r2SCAN gives C migration by the interstitial mechanism in IrSi (Pnma) (at the highest saddle for diffusion within the (100) plane, C next to 2 Si and 2 Ir) a minimum C-Si distance of 1.89 Å, a minimum C-Ir distance of 1.90 Å, a separation of the carbon atom from the closest ideal C-neighboring iridium lattice site of 1.33 Å and a site-to-site distance d for the C jump of 2.75 Å.